ScZrF6 (Fm-3m) by r²SCAN -> calculated density 2.96 g cm⁻³
BaAg6Te4 (Cm) by r2SCAN+rVV10 -> calculated density 7.25 g cm⁻³